formula, symmetry, theory, remark, mixing energy relative to TaWS4 and NbWS4 in the Cm structure [meV/atom]
triclinic TaNbW2S8, "P1, No. 1", r2SCAN+rVV10, doubtful: it includes the strain energy of another functional's geometry, -0.494